First-principles data

HSE06 gives the (001) surface of Nb4SbSe8 [F-43m] (5.3 Å film) (remark: doubtful) a work function of 5.08 eV.